Computed values

When Zn2Ge2P2SbAs (space group No. 1) (+2.4% biaxial strain in the (001) plane, other dimensions held) is calculated with hybrid DFT (HSE06), the theoretical smallest direct gap is 0.926 eV, the energy relative to the unstrained cell is 12.21 meV/atom and the mean in-plane stress, positive in tension is 3.397 GPa.

When MgZn4SeTe4 (space group No. 44) (-1.2% uniaxial strain along [001]) is calculated with M06-SX, the theoretical smallest direct gap is 2.400 eV.